First-principles data

We ran HSE06 on a Cr–Ga defect pair (Cr_i–Ga_Si) in silicon (Si) (q = +1, S = 2, approx. Cs point group) and found that its total spin population on the Cr atoms is 3.70 electrons, its total spin population on the Ga atoms is -0.03 electrons and its total spin population on the Si atoms is 0.33 electrons.
We ran optB88-vdW//rev-vdW-DF2 on Al(N(CH3)2)3 adsorbed on Al/Cu-terminated η2-CuAl(001) (axes b < c < a) (remark: the same calculation in rev-vdW-DF2 missed its lab check) and found that its adsorption energy (negative values indicate binding) is -3.15 eV and its ΔE_form (ref. Al(s), CH4(g), NH3(g), H2(g)) is 1.48 eV.
When IrCl(CO)3 on the Si-terminated IrSi(011) surface (axes b < a < c) with a precoverage of 7.6 Si per nm² (1.57 nm² of surface per periodic cell) is calculated with optB88-vdW//rev-vdW-DF2 (remark: the same calculation in rev-vdW-DF2 missed its lab check on clean surfaces; an adsorbed state may be short-lived; it may split as it lands), the adsorption energy (negative values indicate binding) is -2.93 eV and the change in E_ads with respect to the pristine surface (positive = less strongly bound) is -0.05 eV.
We ran ωB97M-V//ωB97X-D3(BJ) on the gas-phase ion-pair formation e⁻ + Zr(SiMe3)(OMe)3 → Zr(SiMe3)(OMe)2⁺ (rearranged) + OCH3⁻ + e⁻ (remark: not checked against measurements) and found that its thermochemical threshold Eth(0 K) is 9.00 eV.
When an In atom (with a share of the trapped electrons; neighbours O at 2.13, 2.16, 2.16 and 2.17 Å; nearest metal In at 3.06 Å; 2.77 Å from the defect) at interstitial H (charge -1; as a hydroxyl; nearest metals Ga at 2.4 Å, In at 2.8 Å, Ga at 2.9 Å, Ga at 3.1 Å and Ga at 3.4 Å) in amorphous oxide of In and Ga in the atomic ratio 1:2 is calculated with r2SCAN (remark: a learned potential made the glass; metals trap two of the electrons, and in HSE06 such forms are almost never as stable as charge +1), the increase in s-electron count within the atomic sphere relative to the same atom without the defect is 0.06.
When an O atom (bonded to 2 In and 2 Ga; 3.65 Å from the defect) at an O vacancy (charge +2; the missing O was bonded to 1 In and 2 Ga; nearest metals In at 2.2 Å, Ga at 2.4 Å, Ga at 3.2 Å, In at 3.7 Å and Ga at 3.8 Å) in amorphous multicomponent oxide with In, Ga and Zn cations in a mole ratio of 3:2:1 is calculated with LAK on r2SCAN geometries (remark: such values missed their lab check; a learned potential made the glass), the ¹⁷O quadrupolar coupling constant C_Q is 2.66 MHz.
When a shorted capacitor of tetragonal (P4mm) PbZr0.5Ti0.5O3 (001) between O-ended IrO2(101) electrodes (11 cation planes thick, ending in PbO, ordered alloy, rutile IrO2 strained to fit the film, single domain, planes counted from the interface that the polarization points away from) is calculated with r2SCAN+rVV10 (remark: not checked against measurements; the electrode is strained by up to 5.9%; an interface reacted), the average cation Bader charge in cation layer 1 is 1.55 e, the average cation Bader charge in cation layer 2 is 2.43 e, the average cation Bader charge in cation layer 3 is 1.41 e, the average cation Bader charge in cation layer 4 is 2.45 e, the average cation Bader charge in cation layer 5 is 1.40 e and the average cation Bader charge in cation layer 6 is 2.46 e.
When a N–In defect pair (N_O–In_Sn) in rutile stannic oxide (P42/mnm) (charge +3, spin 1/2, about C1 symmetry, nucleus: In with 4 O at 1.97 to 2.23 Å and 1 N at 2.29 Å, part of the defect, 2.29 Å from the atom with the most spin) is calculated with DD-PBE0 on HSE06 geometries (remark: the isotropic part lacks core polarization), the ¹¹⁵In isotropic hyperfine constant is 54.6 MHz and the anisotropic ¹¹⁵In hyperfine interaction constant b (A∥ = a + 2b) is 19.7 MHz.
When P21/c ZrO2 with 6.25% of the cations replaced by Ca, charge-balanced by O vacancies at 3.12% site concentration (in-plane cell vectors of the polar phase's (001) plane scaled by 0% biaxial strain, own orientation of lowest energy, one special quasi-random Zr30Ca2O62 cell) is calculated with PBEsol (remark: not checked against measurements), the smallest pseudocubic lattice constant is 5.079 Å, the second-longest pseudocubic lattice parameter is 5.206 Å and the longest pseudocubic axis is 5.340 Å.
We ran r2SCAN with half a core hole on an O atom (neighbours Ga at 1.89 Å (which has 4 O), Zn at 1.92 Å (3 O), Zn at 2.06 Å (4 O), Zn at 2.29 Å (4 O); 2.72 Å from the defect) at an O vacancy (charge +2; the missing O was bonded to 1 Ga and 3 Zn; nearest metals Zn at 2.0 Å, Zn at 2.4 Å, Zn at 2.6 Å, Ga at 2.6 Å and Zn at 3.0 Å) in amorphous Ga-Zn oxide (Ga:Zn = 1:5) (1 eV broadening, energy scale calibrated to ZnO's measured peak) (remark: such values missed their lab check; a learned potential made the glass) and found that its E_onset (O K-edge, σ = 0.25 Mb) is 532.04 eV, its centroid energy of the O K-edge absorption spectrum between 528 and 548 eV is 538.59 eV, its X-ray absorption peak energy Ep (O K edge, 1st of 3 peaks) is 534.8 eV, its position of the 2nd of 3 oxygen K-edge absorption peaks is 537.3 eV and its oxygen K-edge NEXAFS peak position (3rd peak out of 3) is 543.1 eV.
We ran PBEsol ΔSCF on r2SCAN+rVV10 geometries on a surface In atom (bonded to 3 As, and to N of the adsorbate; 0.2 Å below the adsorbate-free surface's top heavy atom) beside the adsorbed product of the step SiMe3(NMe2) → SiMe3* + NMe2* on bare InAs(110) (coverage 0.64 per nm²) (remark: its lab check passed, but had no case like this; its calibration, in a metal, may not carry over; the product may have lower forms) and found that its In 3d5/2 binding energy (referenced to the vacuum level of the adsorbate-free surface, calibrated to one measured line) is 448.59 eV.
We ran rev-vdW-DF2 on Me-amd adsorbed on Ru(10-15) precovered with 23.6 B per nm² (1.69 nm² cell, Me-amd: N,N'-dimethylacetamidinate) (remark: the search may have missed a lower arrangement of the layer) and found that its minimum adsorbate–surface N–B distance is 1.51 Å, its longest carbon-nitrogen bond length in the adsorbate is 1.46 Å and its C-C bond length of the adsorbed species is 1.50 Å.
When the band of the wag of CH2 bonded to two C (mixed with the C-C stretch of CH2 bonded to two C; C-C stretch of CH bonded to two C and Ru; the lower in wavenumber of 2 such; one mode per cell) at the reacting site after the step Ru(chd)(CO)3 → Ru(chd)(CO)2* + CO (chd = 1,3-cyclohexadiene) on β-Si3N4(0001) with 6.0 NH2/nm² and 6.0 NH/nm² (cell covering 1.5 square nanometres) is calculated with r2SCAN+rVV10 (remark: not checked against measurements; the product may have lower forms), the infrared intensity per cell for polarization perpendicular to the surface is 0.6 km/mol.
We ran optB88-vdW//rev-vdW-DF2 on Mo(NH)Br4* → Mo(HBr)NBr3* on the Mo/N-terminated β-Mo2N(001) surface (remark: the same calculation in rev-vdW-DF2 missed its lab check; no saddle was found on the path) and found that its barrier along the proposed path, relative to the adsorbed reactant is 1.65 eV.
We ran r2SCAN on HSE06 geometries on Hg on Ga's site in wurtzite GaN (P63mc) (charge 0, spin 1/2, about Cs symmetry, nucleus: N with 3 Ga at 1.94 to 1.95 Å and 1 Hg at 2.32 Å, with the most spin) (remark: in a test radical the isotropic part was over 25% off the all-electron value) and found that its isotropic part of the nitrogen-14 hyperfine tensor is 34.9 MHz and its axial part b of the ¹⁴N hyperfine interaction (A∥ = a_iso + 2b) is 23.5 MHz.
We ran PBEsol on r2SCAN geometries on substitutional Ga on the W site in amorphous W50Si20N30 (avg. over sites) (remark: not checked against measurements; a learned potential made the glass; only 2 sites gave a value; sites were chosen for an easy hop of the host's atom) and found that its vacancy exchange barrier with a neighboring W vacancy is 0.48 eV.